crystal, symmetry, system, functional, remark, result
Pb3Sn2S3Se2, I4mm, -, r²SCAN+rVV10, doubtful: the gap is so narrow that the bands may be inverted, m_e* 0.29 m₀
CaPb4S5, "I4/m, #87", "neutral Pb monovacancy (V_Pb), 30-atom cell, from the pure elements", PET-OMat-S (machine-learned potential), -, formation energy E_f 2.19 eV
SrS3(010) surface, "Aea2, #41", 8.1 Å film, HISS, -, ionization potential 6.02 eV
HfZr2S3Se3, Cm, "sheet, 2 layers", r²SCAN+D3(BJ), -, average nearest-neighbor distance 2.590 angstrom; thickness d from the bottommost to the topmost atom 9.067 angstrom; average layer-to-layer distance 6.052 angstrom